Simulation summary

Task: estimate the r2SCAN+U result for SrCrSi4O10 in P4/ncc (at 300 K).
Answer: lattice thermal conductivity κ_L of an individual 100 nm crystallite along the a axis 2.1 W m-1 K-1, κ_L ∥ b (within one 100 nm grain) 2.1 W m-1 K-1 and κ_L ∥ c (within one 100 nm grain) 0.95 W m-1 K-1

Task: estimate the r2SCAN+rVV10 result for Ba₂CN₂Cl₂ in C2/m, monoclinic (300 K).
Answer: lattice thermal conductivity κ_L of an individual 100 nm crystallite along the a axis 2.7 W m-1 K-1 and κ_L ∥ b (within one 100 nm grain) 2.7 W m-1 K-1

Q: What does r2SCAN give for BaZnC₂N₄ in Pbca, orthorhombic (300 K)?
A: The lattice thermal conductivity κ_L of an individual 100 nm crystallite along the a axis is 1.2 W m-1 K-1, the κ_L ∥ b (within one 100 nm grain) is 1.4 W m-1 K-1 and the κ_L ∥ c (within one 100 nm grain) is 1.4 W m-1 K-1.

Q: What does r2SCAN give for Ba2(C3O3N3)(OCN) in P-1 (at 300 K)?
A: The lattice thermal conductivity κ_L of an individual 100 nm crystallite along the a axis is 1.1 W m-1 K-1 and the κ_L ∥ c (within one 100 nm grain) is 0.66 W m-1 K-1.

Task: estimate the r2SCAN result for Cs₃B₁₂H₁₂I in R-3m, rhombohedral (300 K).
Answer: lattice thermal conductivity κ_L of an individual 100 nm crystallite along the a axis 0.35 W m-1 K-1, κ_L ∥ b (within one 100 nm grain) 0.35 W m-1 K-1 and κ_L ∥ c (within one 100 nm grain) 0.36 W m-1 K-1

Q: What does r2SCAN+U give for VCsOF₃ in Pbam, orthorhombic (300 K)?
A: The κ_L ∥ c (within one 100 nm grain) is 2.3 W m-1 K-1.

Task: estimate the r2SCAN+U result for pauflerite (vanadyl sulfate) (300 K).
Answer: lattice thermal conductivity κ_L of an individual 100 nm crystallite along the a axis 3.7 W m-1 K-1, κ_L ∥ b (within one 100 nm grain) 4.7 W m-1 K-1 and κ_L ∥ c (within one 100 nm grain) 2.1 W m-1 K-1

Q: What does r2SCAN+rVV10 give for nickel thiocyanate in C2/m, monoclinic (300 K)?
A: The lattice thermal conductivity κ_L of an individual 100 nm crystallite along the a axis is 9.7 W m-1 K-1 and the κ_L ∥ b (within one 100 nm grain) is 5.9 W m-1 K-1.

Q: What does r2SCAN give for Li2C2 in Immm (at 300 K)?
A: The lattice thermal conductivity κ_L of an individual 100 nm crystallite along the a axis is 7.6 W m-1 K-1, the κ_L ∥ b (within one 100 nm grain) is 13 W m-1 K-1 and the κ_L ∥ c (within one 100 nm grain) is 8.3 W m-1 K-1.

Q: What does r2SCAN+U give for MnMgLa₂O₆ in R-3, rhombohedral (300 K)?
A: The lattice thermal conductivity κ_L of an individual 100 nm crystallite along the a axis is 2.3 W m-1 K-1, the κ_L ∥ b (within one 100 nm grain) is 2.3 W m-1 K-1 and the κ_L ∥ c (within one 100 nm grain) is 2.9 W m-1 K-1.

Q: What does r2SCAN give for Na2SO3 in P-3 (at 300 K)?
A: The lattice thermal conductivity κ_L of an individual 100 nm crystallite along the a axis is 1.4 W m-1 K-1, the κ_L ∥ b (within one 100 nm grain) is 1.4 W m-1 K-1 and the κ_L ∥ c (within one 100 nm grain) is 1.0 W m-1 K-1.

Task: estimate the r2SCAN result for AlLiB₁₄ in Imma, orthorhombic (600 K).
Answer: lattice thermal conductivity κ_L of an individual 100 nm crystallite along the a axis 4.1 W m-1 K-1, κ_L ∥ b (within one 100 nm grain) 2.2 W m-1 K-1 and κ_L ∥ c (within one 100 nm grain) 3.5 W m-1 K-1